DFT results

We ran HSE06 on VReS₃Se [P3m1, No. 156] (on the lattice of SnReS3Se) and found that its magnetic moment per atom is 0.2 Bohr magnetons per atom.

When HfVO₄ [P2₁, No. 4] (+3% biaxial strain in the (010) plane) is calculated with PBE, the magnetic moment per atom is 0.2 Bohr magnetons per atom.